Simulation summary

With rev-vdW-DF2, we obtain for AlCl(ads) on Mo(321) (remark: this method missed its lab check on binding energies) a harmonic Gibbs free energy of adsorption at 10 Pa and 200 °C of -2.40 eV, a harmonic Gibbs free energy of adsorption at 10 Pa and 300 °C of -2.16 eV and a harmonic Gibbs free energy of adsorption at 10 Pa and 400 °C of -1.92 eV.